Calculated properties

Ba8SrB6N12 [Pm-3m], electrons; HSE06+SOC; Seebeck coefficient (1e+18 cm⁻³ doping, 600 K) -503 μV/K; Seebeck coefficient (1e+19 cm⁻³ doping, 600 K) -311 μV/K; Seebeck coefficient (1e+20 cm⁻³ doping, 600 K) -166 μV/K; Seebeck coefficient (1e+21 cm⁻³ doping, 600 K) -90 μV/K
AuGaSe2 [P42/m], electrons; HSE06+SOC; Seebeck coefficient (1e+18 cm⁻³ doping, 600 K) -580 μV/K; Seebeck coefficient (1e+19 cm⁻³ doping, 600 K) -384 μV/K; Seebeck coefficient (1e+20 cm⁻³ doping, 600 K) -206 μV/K; Seebeck coefficient (1e+21 cm⁻³ doping, 600 K) -81 μV/K